Within r²SCAN, Ba2SbAs3Bi2 [P1] is found to have a mass per unit volume of 6.448 g/cm^3, an average nearest-neighbour interatomic distance of 2.780 Å, an a of 5.259 Å, a cell parameter along the b axis of 7.635 Å, a cell parameter along the c axis of 7.853 Å and a mean As–neighbor distance (2 nearest neighbors) of 2.624 Å.